Q: What does MACE-MPA-0 (machine-learned potential) give for tetragonal AlScAs2 (P4/mmm, No. 123)?
A: The average volume per atom is 19.9 Å³/atom.